First-principles data

4H-SiC, N-O pair (N$_{C}$–O$_{C}$), hexagonal and quasi-cubic C sites, net spin 1 μB at charge 0 and 0 μB at charge -1, metastable configuration at charge 0 by HSE06 + one-dimensional multiphonon theory (remark: one charge is never the lowest (negative U); it has rearranged away from the named sites; one vibration describes it poorly; such values missed their lab check badly, and real capture can be far faster) → electron-capture cross section of the 0 charge state at 300 K, direct multiphonon process 3.2e-17 cm², electron-capture cross section of the 0 charge state at 150 K, direct multiphonon process 7.6e-20 cm², electron-capture cross section of the 0 charge state at 450 K, direct multiphonon process 2.3e-16 cm², nonradiative electron capture coefficient at 300 K, direct multiphonon emission, for a center initially in charge state 0 6.3e-10 cm³/s, apparent activation energy for thermally activated electron capture, from σ$_n$(T) near 300 K, capture at charge 0 0.16 eV